First-principles data

When Sb2SeTe2 (R3m) is calculated with r²SCAN+D4 (remark: doubtful: it includes the strain energy of another functional's geometry), the formation energy per atom is -0.16 eV per atom. We ran MACE-MPA-0 (machine-learned potential) on CsRbPb2Sn2O7 (P3) and found that its formation energy per atom is -1.57 eV per atom.